DFT results

HSE06 hybrid DFT run on zinc oxide, Pd_Zn, charge 0, spin 1, about Cs symmetry, nucleus: Pd with 4 O at 2.12 to 2.14 Å, part of the defect and with the most spin (remark: transition-metal guests' couplings missed their lab check; the orbital term is left out, and may be large) finished: ¹⁰⁵Pd isotropic hyperfine coupling constant A_iso = 85.4 MHz, anisotropic hyperfine parameter b for ¹⁰⁵Pd (A∥ = a + 2b) = -7.16 MHz
r²SCAN on HSE06 geometries run on α-alumina (R-3c, rhombohedral), Pd_Al, charge -2, spin 1/2, about C1 symmetry, nucleus: Pd with 6 O at 2.07 to 2.43 Å, part of the defect and with the most spin (remark: transition-metal guests' couplings missed their lab check; the orbital term is left out, and may be large) finished: ¹⁰⁵Pd isotropic hyperfine coupling constant A_iso = 122 MHz, anisotropic hyperfine parameter b for ¹⁰⁵Pd (A∥ = a + 2b) = -42.6 MHz
HSE06 hybrid DFT run on zinc-blende GaAs (F-43m), Pd on Ga's site, charge -1, spin 1, about C3v symmetry, nucleus: Pd with 4 As at 2.44 to 2.46 Å, part of the defect and with the most spin (remark: transition-metal guests' couplings missed their lab check; the ground state is unsure; sensitive to the k-mesh; the orbital term is left out, and may be large) finished: ¹⁰⁵Pd isotropic hyperfine coupling constant A_iso = 34.3 MHz, anisotropic hyperfine parameter b for ¹⁰⁵Pd (A∥ = a + 2b) = 10.5 MHz